Within HSE06 hybrid DFT, Hf on Al's site next to a vacancy of O in theta-Al2O3 (C2/m) (charge 0, spin 1/2, on the Al site with 6 O at a mean 1.93 Å and the O site with 3 Al at a mean 1.79 Å, about Cs symmetry, nucleus: Al with 6 O at 1.86 to 2.02 Å, 3.21 Å from the atom with the most spin, mean of 2 alike) is found to have a ²⁷Al nuclear quadrupole coupling constant (NQCC) of 3.36 MHz, an asymmetry parameter η of 0.12, a spin-up minus spin-down electron count in the atom's Voronoi cell of 0.002 electrons, a net s-electron spin within the atom's projector augmented-wave sphere of 0.001 electrons and a net p-electron spin within the atom's projector augmented-wave sphere of 0.001 electrons.